Calculated properties

formula & symmetry & system & method & remark & result \\
\hline
a Ge dangling bond (backed by two Ge and one O) with added OH near the interface of SiO2 on Ge(001) & - & 0.6 Å into the Ge from interface 1 & hybrid DFT (HSE06) & one site in one model; the site was built around H, so may be tight; a lower structure may be missing; not checked against measurements & passivation reaction energy (negative if exothermic) exchanging atoms with O2 molecules and H2 molecules (Fermi level at mid-gap of Ge) -3.20 eV; passivation energy with H$_{2}$O, releasing 1/2 H$_{2}$ (negative if exothermic, Fermi level at Ge midgap) -0.58 eV \\
single W atom on freestanding 1H-WSe$_{2}$ monolayer with two adjacent Se column vacancies (four Se atoms missing) & - & relaxed adsorption geometry & r2SCAN+rVV10 & - & Bader effective charge of W, positive for electron loss 0.27 e; local magnetic moment on the W atom from Hirshfeld partitioning 0.00 μB; total magnetic moment 0 μB; d$_{min}$(W-W) 2.46 angstrom; shortest W-Se distance 2.71 angstrom \\
cubic magnesium monoxide & Fm-3m & nitrogen-on-oxygen substitution ($\mathrm{N_{O}}$), charge-state-specific ground-state geometry & DD-r2SCAN & not checked against measurements & ε(1−/0) − E$_{v}$ 3.73 eV; pressure coefficient of the energy separation from the VBM up to the (0/-1) level 11 meV/GPa; pressure dependence of the (0/-1) level depth below E$_{C}$, d(E$_{C}$ − E$_{T}$)/dP 53 meV/GPa \\
t-phase HfO$_{2}$ (P42/nmc) with 6.25% Y (cation-site basis) and 1.56% compensating O vacancies (O-site basis) & - & Hf$_{30}$Y$_{2}$O$_{63}$ SQS supercell, one configuration, matched to the polar phase's (001) plane at 0% biaxial strain, own lowest-energy orientation & r2SCAN+rVV10 & this method missed its lab check; the tetragonal cell is distorted, and is tetragonal only on average; linear only in small fields & direction-averaged clamped-strain static permittivity 41.2; ε$_{⊥}$ at constant strain (4-fold axis in-plane) 48.0; smallest eigenvalue of the static ε$_{r}$ tensor at zero strain change 21.0; intermediate principal static dielectric constant at constant strain 34.9; largest principal static dielectric constant at fixed strain 67.6 \\
bare TiN(100) surface & - & Cl atom (in C3H7Cl2Si; bonded to Si, and to Ti of the surface; one of 2 alike) of reacted Si(nPr)Cl3 (split into C3H7Cl2Si (on Ti) and Cl (on Ti)), surface coverage 0.86 nm⁻² & RPBE ΔSCF on r2SCAN+rVV10 geometries & not checked against measurements; other products may be lower & core-level Cl 2p3/2 binding-energy shift (relative to Cl bonded to Si in gaseous Si(nPr)Cl3, after adding the adsorbate-free surface's work function) -3.65 eV \\
the gas-phase reaction Si(OMe)3(OiPr) → Si(OMe)2(OiPr) + OMe & - & - & PBE0-D3(BJ) & not checked against measurements & bond dissociation enthalpy, ΔH_298 487.5 kJ mol⁻¹; reaction entropy ΔS$_{r}$ (298 K, 1 bar) 184 J/(mol K) \\
splitting of the Si–Si bond of the SiGe model cluster SiH$_{2}$(OH)-Si(SiH$_{3}$)$_{2}$GeH$_{3}$ with water as both reactant and solvent & - & pure water, 3 explicit water molecules added, direct reaction, no adduct formed & B3LYP-D4/C-PCM & this method missed its lab check & increase in Gibbs energy at 25 °C across the pair of points setting the barrier in ωB97M-V 93.9 kJ mol⁻¹ \\
W(OH)₂⁺ + OH + 2e⁻ channel in electron ionization of gas-phase W(OH)₃ & - & - & CCSD(T)//ωB97X-D3(BJ) & not checked against measurements; a ground state's spin is unsure & thermochemical onset at 0 K 11.19 eV \\
triclinic Ge$_{4}$Se$_{3}$S & P-1 & carbon-on-selenium substitution ($\mathrm{C_{Se}}$), ordered-alloy cell, site 2i, Ge coordination number 3, mean interatomic distance to these Ge atoms 2.57 Å & hybrid DFT (HSE06) & - & nearest-neighbour distance d$_{NN}$ of C (neighbour: Ge), charge 0 1.81 angstrom; C off-site displacement, q = 0 0.50 angstrom; nearest-neighbour distance d$_{NN}$ of C (neighbour: Ge), charge -1 1.99 angstrom; C off-site displacement, q = -1 0.33 angstrom; nearest-neighbour distance d$_{NN}$ of C (neighbour: Ge), charge -2 2.02 angstrom; C off-site displacement, q = -2 0.33 angstrom \\
amorphous InGaZnO$_{4}$ with a low mass density of 5.53 g cm⁻³ & - & O atom (bonded to 2 Ga; to 1 In and 3 Ga without the defect; 2.39 Å from the defect) at an O vacancy (charge 0; the missing O was bonded to 2 In and 2 Ga; nearest metals Ga at 1.7 Å, In at 1.8 Å, In at 2.4 Å, Ga at 2.5 Å and In at 3.3 Å) & HSE06 on r2SCAN geometries & such values missed their lab check; a learned potential made the glass & oxygen-17 quadrupolar coupling C_Q 4.16 MHz \\
amorphous In-Ga-Zn oxide (In:Ga:Zn = 5:1:6) & - & In atom (with a share of the trapped electrons; neighbours O at 2.07, 2.11, 2.16 and 2.29 Å; nearest metal Zn at 2.69 Å; 2.02 Å from the defect) at an O vacancy (charge 0; the missing O was bonded to 2 In and 2 Zn; nearest metals Zn at 1.7 Å, In at 1.8 Å, In at 2.0 Å, Zn at 2.4 Å and Zn at 3.1 Å) & r2SCAN ΔSCF & not checked against measurements; a learned potential made the glass & ΔBE(In 3d) relative to the In mean in the defect-free film 0.11 eV \\
H_i in a-In-Ga-Zn-O (In:Ga:Zn = 1:1:2) & - & charge state -1, H bonded to Zn (1.65 Å) and Ga (1.73 Å), closest O 2.43 Å away from H & DFT (r2SCAN) & a learned potential made the glass; this method's wavenumbers just missed their lab check & ω$_{max}$ of H (harmonic) 1684 1/cm; QTAIM charge of H -0.44 e \\
surface-bound NH$_{3}$ on the (111) facet of rhodium & - & 1.01 nm² surface supercell & rev-vdW-DF2 & at best metastable in rev-vdW-DF2 & average adsorption energy per adsorbate at a coverage of 7.9 nm⁻² (negative if bound) -0.53 eV \\
the aqueous conversion of [Ce(H3SiO4)(OH)(H2O)6]⁺ (square antiprismatic, doublet, ligand bound by 1 O, protonated at O ×3) to [Ce(H3SiO4)(OH)(H2O)5]⁺ (capped trigonal prismatic, doublet, ligand bound by 1 O, protonated at O ×3) & - & balanced by liquid water; ligand, in any protonation state: silicate & PBE0-D3(BJ)/SMD//B3LYP-D4 with no outer waters & not checked against measurements & standard Gibbs energy change at 25 °C 7.2 kJ mol⁻¹ \\
removal of one bromine atom from an isolated PtBr(CO) molecule to leave Pt(CO) & - & - & B2GP-PLYP-D3(BJ)//ωB97X-D3(BJ) & not checked against measurements & bond dissociation energy at 0 K 2.51 eV \\
the asymmetric 35.4° grain boundary (1 -4 1)/(-11 -4 5) (Σ27) in CsCl-type ScAl & - & - & DFT (r2SCAN) & a lower structure may exist; may depend on the cell's size & distance from the center of the largest interstitial hole to the nearest nucleus 2.30 angstrom \\
the gas-phase dissociative ionization e⁻ + EtOH → C2H5⁺ + OH + 2 e⁻ & - & parent molecule: ethanol & ωB97M-V//ωB97X-D3(BJ) & - & thermochemical onset at 0 K 11.96 eV \\
TiO$_{2}$ in the rutile structure with La on 2 of the Ti sites and 1 O site left vacant in 8 formula units & - & most stable ordering in the search, (001) layer under -2% equibiaxial strain, P1 phase, a ≤ b along the ideal rutile axes & PBEsol on r2SCAN+rVV10 geometries & this method missed its lab check; the rutile cell is partly reconstructed & high-frequency dielectric constant along a 4.98; clamped-ion permittivity along the b axis 5.07; ε^∞_cc 5.42 \\
aqueous [As(C4H3O6)(OH)3]⁻ & - & octahedral, singlet, ligand bound by 2 alcohol O and 1 carboxyl O, protonated at carboxyl O; ligand, in any protonation state: L-tartrate & B3LYP-D4/C-PCM with 12 explicit outer waters & - & mean bond length from As to the ligand's alcohol O 1.891 Å; As–O(ligand carboxyl) bond distance (mean) 1.991 angstrom; average As–OH bond length 1.803 angstrom; hydrogen-bond number N$_{HB}$ (donor: solute, acceptor: outer waters) 3; total number of HBs accepted from the outer solvating waters 7 \\
zincblende SiGe & - & germanium–silicon divacancy ($\mathrm{V_{Ge}}$–$\mathrm{V_{Si}}$), an ordered alloy, charge +1, spin 1/2, about Cs symmetry, nucleus: Si with 4 Ge at 2.39 to 2.42 Å, 3.94 Å from the atom with the most spin, mean of 2 alike & PBEsol on HSE06 geometries & - & local spin population from Voronoi analysis 0.019 electrons \\
polar orthorhombic ZrO$_{2}$ (space group 29) with cation-site Bi at 18.8% and compensating O vacancies on 4.69% of the O sublattice & - & fully relaxed, single Zr$_{26}$Bi$_{6}$O$_{61}$ SQS & r2SCAN+rVV10 & a more distorted form of the stress-free polar phase is lower & cell volume normalized per cation site 35.53 Å^3; average polar anion displacement relative to the fluorite structure 0.247 angstrom \\
interface model of monoclinic HfO$_{2}$(001) on a-SiO$_{2}$ & - & O atom (bonded to 2 Si at 1.63 Å with an angle of 135°; 4.0 Å from the defect's centre; 4.5 Å into the amorphous SiO2 from the interface) at interstitial H (charge +1; 6.7 Å into the amorphous SiO2 from the interface) in a stack & HSE06 ΔSCF & atoms' shifts narrowly missed their lab check; one small model of the interface & change in the same atom's O 1s binding energy on introducing the defect 0.78 eV \\
(210) twin boundary in m-HfO$_{2}$ & - & - & DFT (PBEsol) & from thin grains and few k-points, so it can be tenths of an eV off; the two grains' band edges are offset, which narrows the gap; a lower structure may exist & highest occupied level relative to the bulk VBM -0.01 eV; lowest unoccupied level relative to the bulk conduction band minimum 0.04 eV \\
an isolated pair of neutral Ca and Ge atoms & - & lowest electronic state found, spin-unrestricted & scalar-relativistic LDA & unlike r2SCAN's & twice the total spin projection (2S_z) at 0.9 Å 0.00 \\